We ran r²SCAN on Co3MnNi3V (space group Amm2) (remark: doubtful) and found that its net magnetization is 0.89 μB/atom.